Simulation summary

With RPBE-D3//r2SCAN+rVV10, we obtain for atomic N adsorbed on bare bixbyite In2O3(111) (coverage of 0.56 nm⁻²) (remark: not checked against measurements; the gap nearly closes, so it's sensitive to the cell and method; a bond of the surface opens) an adsorbate binding energy Eb (more negative = stronger binding) of -2.29 eV and an adsorption energy referenced to half a gas-phase N2 molecule of 2.77 eV.
Calculations on the formation of the IrBr⁺/O⁻ ion pair in electron collisions with free IrOBr molecules with r2SCAN-D4//ωB97X-D3(BJ) (remark: not checked against measurements) yield a thermochemical threshold Eth(0 K) of 12.76 eV.